DFT results

With vdW-DF, we obtain for a sheet of 3R-GaSe (number of layers: 2) an E_vac − E_CBM of 4.0 eV. Experimentally, GaSe (phase not stated) has an electron affinity of 3.35 eV.
Calculations on the (11-20) PbMgSSe surface (R3m, no. 160) (6.0 Å thick) with DFT-PBEsol yield a surface energy σ of 0.6 J m-2.
With LAK, we obtain for a Na substitutional on Ca (next to 1 Ca, 12 Mg and 3 Sr) in SrCa3Mg8 (P3m1, no. 156) (1 out of 9) (remark: doubtful: it includes the strain energy of another functional's geometry) a substitutional energy of 0.6 eV.
Calculations on the (110) surface of B2 CoFe (Pm-3m) (6.0 Å film) with DFT-PBE yield a surface energy σ of 2.3 J m-2.
Calculations on the (11-20) Cd2PI surface (P3m1, no. 156) (4.3 Å thick) with PBEsol+D3 yield an E_vac − E_CBM of 3.4 eV.
Calculations on Mn2FeCo3P3 (Amm2, no. 38) with DFT (LDA) yield a maximum spin magnetic moment on a single atom of 2.417 μ_B.
Calculations on Al6P3As2Sb (C2, no. 5) with DFT-PBEsol yield a minimum interatomic distance of 2.389 angstrom.
With DFT-PBEsol, we obtain for the (100) h-TiAl2 surface (7.8 Å thick) an electron work function of 4.3 eV.
Calculations on a Ga substitutional on Ir in rutile-type IrO2 (1 out of 8) with DFT-PBEsol yield a substitutional energy of -2.6 eV.
With DFT (LDA), we obtain for the (100) surface of In3P2As (Imm2) (6.3 Å film) an average nearest-neighbor distance of 2.527 angstrom, a separation of the film's two opposite outermost atomic planes of 4.766 angstrom and a minimum interatomic distance of 2.495 angstrom.
Calculations on ZnSiCS (R3m) with PBEsol+D3(BJ) yield a mh* (harmonic average over directions) of 0.478 m_e.
With Stillinger-Weber (force field), we obtain for Zn5CdS2Se4 (R3, no. 146) a bulk modulus B of 77 GPa.
With DFT-PBE, we obtain for the (010) Ta2O5 surface (Cmmm, no. 65) (6.5 Å thick) an ionization potential (IP) of 5.6 eV.
Calculations on the (010) surface of W4Mo (Fmmm) (8.9 Å film) with DFT-PBE (remark: doubtful: it includes the strain energy of another functional's geometry) yield a surface energy σ of 3.2 J m-2.
With PET-OMat-S (machine-learned potential), we obtain for the (110) WMo3 surface (Cmme, no. 67) (6.5 Å thick) a surface energy σ of 3.1 J m-2.
With DFT-PBEsol, we obtain for the (110) Ca3CdO4 surface (P4/mmm, no. 123) (4.8 Å thick) a calculated lowest direct bandgap of 2.189 eV.